{"formula": "monoclinic (P21/c) ZrO2", "case": "clamped to the polar phase's (101) plane at +1% biaxial strain, in its own lowest orientation", "xc": "HSE06 on r2SCAN+rVV10 geometries", "remark": "not checked against measurements", "energy relative to the polar Pca21 film [meV per formula unit]": 77.1}
{"formula": "P42/nmc-phase HfO2 whose cation sites are 12.5% Sc and whose O sites are 3.12% vacant, the vacancies compensating the dopant", "case": "in-plane lattice fixed to the polar phase's (001) plane at -2% biaxial strain, most stable orientation of this phase, one Hf28Sc4O62 special quasirandom structure", "xc": "PBEsol", "remark": "the same calculation in r2SCAN+rVV10 missed its lab check", "energy relative to the polar Pca21 film [meV per formula unit]": -1.4}
{"formula": "Hf0.5Zr0.5O2 + 3.12 at.% Be (cation basis), orthorhombic Pbca, antipolar, with 1.56% of O sites empty to balance the dopant charge", "case": "in-plane lattice fixed to the polar phase's (111) plane at +2% biaxial strain, most stable orientation of this phase, one Zr16Hf15BeO63 special quasirandom structure", "xc": "HSE06 on r2SCAN+rVV10 geometries", "remark": "not checked against measurements", "energy relative to the polar Pca21 film [meV per formula unit]": 16.7}
{"formula": "gadolinium-doped HfO2, monoclinic P21/c polymorph, 6.25% cation-site substitution, 1.56% of O sites vacant as compensation", "case": "in-plane lattice fixed to the polar phase's (111) plane at +3% biaxial strain, most stable orientation of this phase, one Hf30Gd2O63 special quasirandom structure", "xc": "r²SCAN", "remark": "not checked against measurements", "energy relative to the polar Pca21 film [meV per formula unit]": -41.2}
{"formula": "ZrO2 + 6.25 at.% Nd (cation basis), orthorhombic Pbca, antipolar, with 1.56% of O sites empty to balance the dopant charge", "case": "in-plane lattice fixed to the polar phase's (001) plane at -2% biaxial strain, most stable orientation of this phase, one Zr30Nd2O63 special quasirandom structure", "xc": "PBEsol", "remark": "not checked against measurements", "energy relative to the polar Pca21 film [meV per formula unit]": -32.9}
{"formula": "HfO2 + 6.25 at.% Mg (cation basis), orthorhombic Pbca, antipolar, with 3.12% of O sites empty to balance the dopant charge", "case": "in-plane lattice fixed to the polar phase's (111) plane at +2% biaxial strain, most stable orientation of this phase, one Hf30Mg2O62 special quasirandom structure", "xc": "LDA", "remark": "not checked against measurements", "energy relative to the polar Pca21 film [meV per formula unit]": 4.6}
{"formula": "Sn-doped monoclinic HfO2 (P21/c) with 6.25% of cation sites substituted", "case": "in-plane lattice fixed to the polar phase's (001) plane at 0% biaxial strain, most stable orientation of this phase, one Hf30Sn2O64 special quasirandom structure", "xc": "r²SCAN", "remark": "not checked against measurements", "energy relative to the polar Pca21 film [meV per formula unit]": -46.6}
{"formula": "strontium-doped Hf0.5Zr0.5O2, monoclinic P21/c polymorph, 3.12% cation-site substitution, 1.56% of O sites vacant as compensation", "case": "in-plane lattice fixed to the polar phase's (001) plane at -1% biaxial strain, most stable orientation of this phase, one Zr16Hf15SrO63 special quasirandom structure", "xc": "HSE06 on r2SCAN+rVV10 geometries", "remark": "not checked against measurements", "energy relative to the polar Pca21 film [meV per formula unit]": -38.9}
{"formula": "Ti-substituted Pca2₁ HfO2, 6.25% of cation sites", "case": "in-plane lattice fixed to the polar phase's (001) plane at +2% biaxial strain, most stable orientation of this phase, one Hf30Ti2O64 special quasirandom structure", "xc": "HSE06 on r2SCAN+rVV10 geometries", "remark": "not checked against measurements", "energy relative to the polar Pca21 film [meV per formula unit]": -9.8}
{"formula": "P42/nmc-phase HfO2 whose cation sites are 6.25% Y and whose O sites are 1.56% vacant, the vacancies compensating the dopant", "case": "in-plane lattice fixed to the polar phase's (111) plane at 0% biaxial strain, most stable orientation of this phase, one Hf30Y2O63 special quasirandom structure", "xc": "LDA", "remark": "the same calculation in r2SCAN+rVV10 missed its lab check", "energy relative to the polar Pca21 film [meV per formula unit]": 28.4}
{"formula": "Hf0.5Zr0.5O2 in the orthorhombic Pbcn structure", "case": "in-plane lattice fixed to the polar phase's (101) plane at +3% biaxial strain, most stable orientation of this phase, one Hf16Zr16O64 special quasirandom structure", "xc": "r2SCAN+rVV10", "remark": "not checked against measurements", "energy relative to the polar Pca21 film [meV per formula unit]": 24.3}
{"formula": "O-deficient monoclinic HfO2 (P21/c) with 3.12% of O sites vacant and uncompensated", "case": "epitaxially matched to polar-phase (111) at +2% in-plane biaxial strain, oriented to minimize its own energy, Hf32O62 cell", "xc": "r2SCAN+rVV10", "remark": "not checked against measurements", "energy relative to the polar Pca21 film [meV per formula unit]": -7.0}